DFT results

## In₄Fe₃MnO₁₂ (P6̄m2, #187)
r2SCAN+U results
E(lowest collinear) − E(spin spiral): 10.4 meV per magnetic atom
magnitude of the spin-spiral wave vector q: 715 ° per nm
spin-spiral wavelength λ: 5 Å
deviation from collinearity of the nearest mutually rotated spins in the spin spiral: 60 °